Simulation summary

We ran rev-vdW-DF2//r²SCAN+rVV10 on the etch step (*O)2SiF2 + HF(g) + NH3(g) → (*O)SiF3 + *OH + NH3(g) (HF breaking the Si-O back bond, with NH3 as the proton's relay) on amorphous SiO2 with an OH coverage of 4.1 nm⁻² (one Si at the site coordinated before the step to F at 1.58 and 1.58 Å and O at 1.59 and 1.61 Å, 1.45 nm² simulation cell) (remark: not checked against measurements; a proton is already shared or passed in the adsorbed state; one patch of a glass that a learned potential made; one site of one small amorphous model; the reference surface relaxed to a lower form; the surface is metastable, as it has a lower form) and found that its E_coads of both molecules before reaction (negative if bound) is -1.59 eV.

When the etch step (*Ge)(*GeH)(*Si)Si(OH) + HF(g) + HF(g) → (*Ge)(*Si)SiF(OH) + *GeH2 + HF(g) (HF breaking the Si-Ge dimer bond, with a second HF as the proton's relay) on Si0.5Ge0.5(100) with Si–OH and Ge–H on every dimer, alternating between the two sides of the row (reacting Si initially bonded to O (1.66 Å), Si (2.36 Å), Ge (2.40 Å) and Ge (2.46 Å), breaking the 2.46 Å bond, cell area 1.22 nm²) is calculated with HSE06-D3(BJ)//r²SCAN+rVV10 with a ωB97M-V cluster correction (remark: not checked against measurements; one random arrangement of the alloy), the E_coads (both molecules before reaction, negative when bound) is -1.31 eV.

When the etch step (*N)2(*NH)SnF + HF(g) + H2O(g) → (*N)2SnF2···*NH2 + H2O(g) (HF adding across the Sn-N back bond (to *NH), with H2O as the proton's relay; Sn in place of the reacting Si atom) on β-phase Si3N4 (0001) surface functionalized with NH2 at 6.0 groups/nm² and NH at 6.0 groups/nm² (1.50 nm² surface cell) is calculated with HSE06-D3(BJ)//r²SCAN+rVV10 with a CCSD(T) cluster correction (remark: not checked against measurements), the E_coads (both molecules before reaction, negative when bound) is -1.36 eV.

When the etch step (*Ge)2(*GeH)Ge(SH) + H2O(g) + H2O(g) → (*Ge)(*GeH)Ge(OH)(SH) + *GeH + H2O(g) (H2O breaking the Ge-Ge back bond, with a second H2O as the proton's relay) on SH/H-terminated Ge(100)-(2×1), one SH and one H per dimer, with the SH groups all on one side of the row (site Ge coordinated initially by S (2.26 Å) plus Ge (2.45, 2.46, 2.50 Å), 1.28 nm² surface cell) is calculated with rev-vdW-DF2//r²SCAN+rVV10 (remark: not checked against measurements), the E_coads of both molecules before reaction (negative if bound) is -0.89 eV, the energy of reaction between the separated reactants and the separated products is 0.71 eV, the ΔE_rxn (separated reactants → separated products, most favourable site found) is 0.56 eV and the ΔE_rxn (separated reactants → adsorbed products, before desorption) is 0.23 eV.

When the etch step (*NH)2(*O)Si(OH) + HF(g) + H2O(g) → (*NH)2(*O)SiF + H2O(g) + H2O(g) (HF replacing OH, with H2O as the proton's relay) on Si2N2O (amorphous, surface groups per nm²: 1.7 NH2, 3.4 OH, 3.4 NH) (Si site with initial bond lengths Si-O 1.62, 1.66 Å and Si-N 1.70, 1.73 Å, breaking the 1.62 Å bond, 1.18 nm² cell) is calculated with RPBE//r²SCAN+rVV10 (remark: not checked against measurements; one patch of a glass that a learned potential made; one site of one small amorphous model; the surface is metastable, as it has a lower form), the E_coads (both molecules before reaction, negative when bound) is -0.85 eV.

We ran rev-vdW-DF2//r²SCAN+rVV10 on the etch step *ZnF2 + *O + HF(g) + H2O(g) → *ZnF2-F + *O-H + H2O(g), where F is shared with Zn and Zn (HF splitting its H-F bond over ZnF2 and O, with H2O as the proton's relay) on fluorinated wurtzite ZnO(0001), with 5.6 bridging F per nm² (1.08 nm² surface cell) (remark: not checked against measurements; the polar slab has an unscreened field) and found that its E_coads of both molecules before reaction (negative if bound) is -1.90 eV and its ΔE_rxn (separated reactants → separated products, most favourable site found) is -0.67 eV.